First-principles data

Cs2Rb3CuSb2 (space group R3m) by optB88-vdW → energy of mixing from Cs5CuSb2 and Rb5CuSb2 in the R-3m structure -13.05 meV/atom